{"formula": "zinc-blende gallium phosphide", "sg": "F-43m", "case": "B_{i} diffusion, 1+ charge state", "xc": "r2SCAN", "3D migration barrier [eV]": 0.86}
{"formula": "bismuth indate", "sg": "Pna21", "case": "oxygen vacancy hopping, ion charge: -2, path: the easiest", "xc": "HSE06 on a learned potential's paths", "migration barrier [eV]": 0.49}
{"formula": "4H-silicon carbide", "case": "As_{i} diffusion, 1+ charge state, unpaired electrons: 2", "xc": "RPA+ on r2SCAN's orbitals", "remark": "If the spin changes on the way, to 0 unpaired electrons, the barrier in HSE06 could be as low as 3.06 eV; The program warned of lost_moment; this method missed its lab check", "E_m in the (0 0 1) plane [eV]": 2.97}
{"formula": "zinc-blende ZnSe", "sg": "F-43m", "case": "vacancy-assisted diffusion of substitutional nitrogen on selenium sites, 1+ charge state", "xc": "HSE06", "3D migration barrier [eV]": 2.72, "highest TS energy among impurity hops [eV]": 2.72}
{"formula": "ordered crystalline IGZO", "sg": "P2/m", "case": "Ge_{i} diffusion, 2+ charge state", "xc": "HSE06", "[0 1 0] migration barrier [eV]": 1.63}
{"formula": "Fe4ScP2", "sg": "P42/mnm", "case": "iron vacancy hopping, path: the easiest", "xc": "r2SCAN on a learned potential's paths", "migration barrier [eV]": 0.94}
{"formula": "rutile tin dioxide", "case": "Cl_{i} diffusion, 1- charge state", "xc": "r2SCAN", "remark": "this method missed its lab check", "[0 0 1] migration barrier [eV]": 0.20}
{"formula": "zinc-blende cadmium telluride", "case": "Li_{i} diffusion, 1+ charge state", "xc": "r2SCAN", "remark": "this method missed its lab check", "3D migration barrier [eV]": 0.30}
{"formula": "TiO2", "case": "O migration by the vacancy mechanism, anatase, charge +2", "xc": "RPA+ on r2SCAN's orbitals", "remark": "not checked against measurements", "migration barrier for a nearest-neighbor hop of 2.46 Å [eV]": 0.07}
{"formula": "bulk 2H-molybdenum disulfide", "sg": "P63/mmc", "case": "B_{i} diffusion, 1- charge state", "xc": "r2SCAN", "E_m in the (0 0 1) plane [eV]": 1.04, "upper bound for the barrier height of long-range 3-D migration [eV]": 1.40}
{"formula": "ZrO2", "sg": "P21/c", "case": "W migration by the interstitial mechanism, monoclinic, charge +2", "xc": "HSE06", "[1 0 1] migration barrier [eV]": 3.20}
{"formula": "tetragonal tin monoxide", "sg": "P4/nmm", "case": "He_{i} diffusion, neutral charge state", "xc": "HSE06", "E_m in the (0 0 1) plane [eV]": 0.49}
{"formula": "HfSiO4", "case": "H migration by the interstitial mechanism, zircon-type, charge +1", "xc": "HSE06", "remark": "this method missed its lab check", "[0 0 1] migration barrier [eV]": 0.39}
{"formula": "diamond-cubic silicon", "sg": "Fd-3m", "case": "Ni_{i} diffusion, neutral charge state", "xc": "HSE06", "3D migration barrier [eV]": 0.14}
{"formula": "wurtzite aluminum nitride", "sg": "P63mc", "case": "As_{i} diffusion, 1- charge state", "xc": "HSE06", "3D migration barrier [eV]": 1.67}
{"formula": "ordered zinc-blende GaInAs2", "sg": "P-4m2", "case": "Ge_{i} diffusion, 2+ charge state", "xc": "r2SCAN", "E_m in the (0 0 1) plane [eV]": 1.03, "upper bound for the barrier height of long-range 3-D migration [eV]": 1.09}
{"formula": "GaAs", "sg": "F-43m", "case": "Ni migration by the interstitial mechanism, zinc-blende, charge +1, unpaired electrons: 1", "xc": "r2SCAN", "3D migration barrier [eV]": 0.23}
{"formula": "α-quartz silica", "case": "Au_{i} diffusion, 1+ charge state", "xc": "r2SCAN", "remark": "this method missed its lab check", "[0 0 1] migration barrier [eV]": 0.33}
{"formula": "monoclinic hafnium oxide", "case": "vacancy-assisted diffusion of substitutional lanthanum on hafnium sites, 5- charge state", "xc": "r2SCAN", "remark": "this method missed its lab check", "[0 0 1] migration barrier [eV]": 3.04}
{"formula": "zinc-blende gallium antimonide", "sg": "F-43m", "case": "N_{i} diffusion, 1- charge state", "xc": "r2SCAN", "remark": "r2SCAN's barrier changed by -0.35 eV from the smaller supercell to the larger, so it may not be converged in the cell's size; The final single points moved r2SCAN's barrier by +0.31 eV, so it depends on the k-points, or on which electronic state a run finds", "3D migration barrier [eV]": 1.14}
{"formula": "bixbyite scandium oxide", "case": "H_{i} diffusion, 1- charge state", "xc": "CCSD(T) embedded in RPA+", "remark": "this method missed its lab check", "3D migration barrier [eV]": 1.64}
{"formula": "orthorhombic yttrium fluoride", "case": "Fe_{i} diffusion, 3+ charge state, unpaired electrons: 5", "xc": "RPA+ on r2SCAN's orbitals", "remark": "this method missed its lab check", "[0 1 0] migration barrier [eV]": 1.87}
{"formula": "Ta3Ge", "sg": "P42/n", "case": "tantalum vacancy hopping, path: the easiest", "xc": "r2SCAN on a learned potential's paths", "migration barrier [eV]": 2.26}
{"formula": "YOF", "case": "N migration by the interstitial mechanism, rhombohedral, charge -3", "xc": "RPA+ on HSE06's orbitals", "remark": "In r2SCAN a form with the displaced host atom further from the guest, or the host further rearranged, lies up to 0.5 eV below the lowest compact form; In r2SCAN the search met a form with two or more host atoms on other elements' sites, 1.3 eV under the path's top; this method missed its lab check", "E_m in the (0 0 1) plane [eV]": 2.31}
{"formula": "wurtzite beryllium oxide", "sg": "P63mc", "case": "Ag_{i} diffusion, 1+ charge state", "xc": "HSE06", "remark": "In r2SCAN a form with the displaced host atom further from the guest, or the host further rearranged, lies up to 0.2 eV below the lowest compact form", "E_m in the (0 0 1) plane [eV]": 0.81}
{"formula": "ordered ferroelectric HZO", "sg": "Pc", "case": "W_{i} diffusion, 6+ charge state", "xc": "HSE06", "remark": "r2SCAN's barrier changed by -1.08 eV from the smaller supercell to the larger, so it may not be converged in the cell's size; In r2SCAN a form with the displaced host atom further from the guest, or the host further rearranged, lies up to 0.8 eV below the lowest compact form; The r2SCAN search in 96 sites also met a path whose top is at only about 2.0 eV", "[0 0 1] migration barrier [eV]": 2.83}
{"formula": "diamond-cubic carbon", "case": "F_{i} diffusion, 1+ charge state", "xc": "CCSD(T) embedded in RPA+", "remark": "The program warned of excitonic_instability at the lowest form or on the highest hop, so an electronic state may not be the lowest; At the highest saddle the closed shell isn't the lowest electronic state; If the spin changes on the way, to 2 unpaired electrons, the barrier in HSE06 could be as low as 4.49 eV; The program warned of excitonic_instability; not checked against measurements", "3D migration barrier [eV]": 4.57}
{"formula": "fcc platinum", "sg": "Fm-3m", "case": "vacancy-assisted diffusion of substitutional magnesium on platinum sites", "xc": "r2SCAN", "3D migration barrier [eV]": 1.17, "highest TS energy among impurity hops [eV]": 0.73, "activation energy for diffusion [eV]": 1.81, "vacancy formation energy [eV]": 0.58, "solute–vacancy pair binding energy (negative = repulsive) [eV]": -0.06}
{"formula": "GeO2", "case": "Cu migration by the interstitial mechanism, rutile, charge +2, unpaired electrons: 1", "xc": "HSE06", "remark": "this method missed its lab check", "[0 0 1] migration barrier [eV]": 0.39}
{"formula": "MgO", "sg": "Fm-3m", "case": "Cu migration by the interstitial mechanism, rock-salt, charge +1", "xc": "HSE06", "3D migration barrier [eV]": 0.28}
{"formula": "Al2O3", "case": "Cl migration by the vacancy mechanism, corundum, on O's site, paired with a vacancy of O, charge +1", "xc": "RPA+ on HSE06's orbitals", "remark": "At the highest saddle the closed shell isn't the lowest electronic state; this method missed its lab check", "E_m in the (0 0 1) plane [eV]": 5.15}
{"formula": "β-silicon nitride", "case": "Mg_{i} diffusion, 2+ charge state", "xc": "RPA+ on r2SCAN's orbitals", "remark": "this method missed its lab check", "[0 0 1] migration barrier [eV]": 0.10}